DFT results

Compound  Space group  Case  Theory  Remark  Result
Rb<sub>3</sub>Na<sub>2</sub>ReO<sub>6</sub> (rubidium sodium rhenium oxide)  No. 12  -  r²SCAN  -  calculated least direct gap 2.77 eV; calculated band gap with spin-orbit coupling 2.58 eV
MnS<sub>3</sub>O<sub>9</sub>  No. 9  -  r²SCAN+U  -  mean electron mass 15.00 electron masses
Ni<sub>6</sub>Cu<sub>2</sub>N (nickel copper nitride)  No. 225  -  r²SCAN  -  reflectance (450 nm) 54 %; reflectance (550 nm) 50 %; reflectance (633 nm) 55 %; reflectance (650 nm) 56 %
Na5AmO4  Immm  -  r²SCAN  -  sizes of spin moments (with spin-orbit coupling, Am) 5.22 μB; net spin moment (with spin-orbit coupling) 5.81 μB per formula unit
2H-WS<sub>2</sub>  No. 194  -  r²SCAN+rVV10  -  elastic constant (C11) 256 GPa; elastic constant (C12) 59.4 GPa; elastic constant (C13) 10.1 GPa; elastic constant (C33) 49.1 GPa; elastic constant (C44) 15.8 GPa
CeEuV2O8  I-4m2  151Eu Mössbauer spectrum  r²SCAN  -  isomer shift against EuF3 (Eu) -4.5 mm/s
scheelite HoVO<sub>4</sub>  -  -  r²SCAN  -  bulk over shear modulus 2.43; longitudinal sound speed 6.16 km/s; transverse sound speed 3.17 km/s; mean sound speed 3.55 km/s; Debye temperature 467 K; minimum lattice thermal conductivity 1.4 W/(m K)
intermetallic MgNi<sub>2</sub>Ga<sub>3</sub>  No. 63  -  r²SCAN  -  electrons per atom (filled shells, Ni 3d) 8.9; band centre from the Fermi level (filled shells, Ni 3d) -2.28 eV; electrons per atom (filled shells, Ga 4s) 1.2; band centre from the Fermi level (filled shells, Ga 4s) -6.89 eV; electrons per atom (filled shells, Ga 4p) 2.4; band centre from the Fermi level (filled shells, Ga 4p) -3.95 eV
intermetallic YPd<sub>2</sub>Al<sub>5</sub>  No. 71  -  r²SCAN  metallic, and in good metals electrons carry most of the heat  bulk over shear modulus 2.11; longitudinal sound speed 5.89 km/s; transverse sound speed 3.17 km/s; mean sound speed 3.54 km/s; Debye temperature 405 K; minimum lattice thermal conductivity 1.0 W/(m K)
Rb<sub>2</sub>MgNp<sub>2</sub>S<sub>6</sub> (rubidium magnesium neptunium sulfide)  No. 12  recoil-free γ-ray resonance absorption by neptunium-237  r²SCAN+rVV10  -  isomer shift against NpAl2 (Np) -5 mm/s
Ca<sub>2</sub>RuIr<sub>3</sub>Si<sub>4</sub> (calcium ruthenium iridium silicide)  No. 115  -  r²SCAN  metallic, and in good metals electrons carry most of the heat  bulk over shear modulus 3.00; longitudinal sound speed 5.18 km/s; transverse sound speed 2.49 km/s; mean sound speed 2.80 km/s; Debye temperature 326 K; minimum lattice thermal conductivity 0.86 W/(m K)
In<sub>2</sub>GaF<sub>5</sub> (indium gallium fluoride)  No. 107  -  r²SCAN+rVV10  -  distance to the next valence band 0.58 eV
PbYIO<sub>6</sub>  No. 163  -  r²SCAN shifted to the HSE06 gap  -  refractive index at long wavelengths 1.98; electronic permittivity 3.92; refractive index at 589 nm 2.03; birefringence at long wavelengths 0.053; birefringence at 589 nm 0.052; Abbe number 24
K<sub>2</sub>Co(H<sub>2</sub>P<sub>2</sub>O<sub>7</sub>)<sub>2</sub>·2H<sub>2</sub>O  No. 2  -  HSE06  -  calculated band gap 5.14 eV
RbSO2F  P21/m  -  r²SCAN  -  electrons per atom (filled shells, F 2p) 5.6; band centre from the valence band top (filled shells, F 2p) -3.82 eV
Ag<sub>2</sub>InBS<sub>4</sub>  No. 82  -  r²SCAN shifted to the HSE06 gap  -  calculated onset above band gap 0.32 eV; onset of direct absorption at 10 per μm 3.27 eV; direct absorption at 589 nm 0.00 per μm; efficiency of an ideal solar cell 0.5 μm thick by direct absorption 11.4 %